DFT results

1. Ba2Au7Sn in P-4m2, Zn substituting for Sn, 1 in 4: r2SCAN lattice constant a 4.611 Å, lattice constant c 11.62 Å, mean distance from the doped site to its 8 nearest neighbours 2.950 Å, change in volume per atom -0.591 %
2. keatite (SiO2) in P43212: HISS computed widest gap near the Fermi level 8.592 eV, computed gap between filled and empty levels 8.592 eV [experimental value: SiO2 (quartz, P3121): band gap = 9.0 eV (approximate)]
3. n = 2 Ruddlesden–Popper Ti2Sr3O7, substitutional Bi impurity at the Ti site, 1-in-8 replacement: PET-OMat-S+D3(BJ) (machine-learned potential) substitution energy 8.2 eV
4. In2Hf6S in #225, (111) slab, t_film = 21.0 Å: r2SCAN+D3(BJ) work function 4.0 eV
5. IrSbAs, (001) film, about 9 Å thick (on the ordered crystal's own axes), with Bi for the outermost As: HSE12 computed band gap 0.0 eV
6. LaFe2C2 in Fddd, (010) surface, 6.4 Å film: optB88-vdW computed band gap 0.0 eV
7. ordered Cd0.5Hg0.5BeTe2 in #121: PET-MAD-S 1.6 (machine-learned potential) bulk modulus 48 GPa
8. PdGaO2 in P63/mmc: SCAN (remark: doubtful: it includes the strain energy of another functional's geometry) formation energy -1.5 eV/atom
9. CoMn2Si in #139, neutral Co-site vacancy, 32 atoms per supercell: r2SCAN (remark: doubtful: the cell may not be fully relaxed) density of states within about 0.4 eV of the Fermi level 0.597 states/eV per atom, net spin moment of the cell 50.67 μB
10. Cd4S3Te in Pm: r2SCAN lattice constant a 6.971 Å, lattice constant b 4.278 Å, lattice constant c 7.409 Å
11. Ba6PdAu2Ag in R3: r2SCAN density of states within about 0.4 eV of the Fermi level 0.665 states/eV per atom
12. AlMn2B2 MAB phase, substitutional Pd impurity at the Mn site, 1-in-10 replacement: LDA density of states within about 0.4 eV of the Fermi level 0.631 states/eV per atom, spin polarisation near the Fermi level 5.05 %, net spin moment of the cell 1.969 μB, largest spin moment on one atom 0.547 μB